First-principles data

trigonal Zn3Hg2MgTe6 [P3m1], -1.2% biaxial strain in the (10-10) plane by SevenNet-l3i5 (machine-learned potential) => energy relative to the unstrained cell 1.781 meV/atom, mean in-plane stress, positive in tension -0.723 GPa
tetragonal Au8Ni [I4/mmm], -2% uniaxial strain along [100] by PET-OMat-S (machine-learned potential) => energy relative to the unstrained cell 0.612 meV/atom, uniaxial stress, positive in tension -0.619 GPa
antiperovskite Ba3SnO [Pm-3m], +3.6% biaxial strain in the (110) plane by r2SCAN meta-GGA => energy relative to the unstrained cell 20.97 meV/atom, mean in-plane stress, positive in tension 2.762 GPa
Ca2PdCuP2 [P-6m2], +2% biaxial strain in the (0001) plane by PET-OMAD-S (machine-learned potential) => energy relative to the unstrained cell 9.949 meV/atom, mean in-plane stress, positive in tension 4.087 GPa
triclinic C6H8N10O10 [P-1], -0.8% biaxial strain in the (010) plane by rVV10 => energy relative to the unstrained cell 0.149 meV/atom, mean in-plane stress, positive in tension -0.349 GPa
monoclinic V2Se3 [C2/m], -0.8% uniaxial strain along [010] by rVV10 => energy relative to the unstrained cell 0.637 meV/atom, uniaxial stress, positive in tension -1.261 GPa
BaMg2Si2O7 [C2/c], -1% uniaxial strain along [100] by DFT (PBEsol) => energy relative to the unstrained cell 0.305 meV/atom, uniaxial stress, positive in tension -0.741 GPa
rhombohedral sodium indate (NaInO2) [R-3m], -2.4% uniaxial strain along [1-100] by MS-B86bl => energy relative to the unstrained cell 4.631 meV/atom, uniaxial stress, positive in tension -4.507 GPa
Ge2STe [R3m], +1.5% biaxial strain in the (0001) plane, other dimensions held by optB88-vdW => energy relative to the unstrained cell 4.021 meV/atom, mean in-plane stress, positive in tension 1.615 GPa
monoclinic CdSnSSe [P2/m], -0.8% biaxial strain in the (001) plane by PET-OMAD-S (machine-learned potential) => energy relative to the unstrained cell 0.756 meV/atom, mean in-plane stress, positive in tension -0.660 GPa
orthorhombic Co3Ag3Mo2 [Amm2], -1.5% uniaxial strain along [010] by EAM (force field) => energy relative to the unstrained cell 1.396 meV/atom, uniaxial stress, positive in tension -2.025 GPa
rhombohedral CB4Cl6O [R3m], +1.5% shear strain between [0001] and [11-20] by rVV10 => energy relative to the unstrained cell 0.064 meV/atom, shear stress 0.066 GPa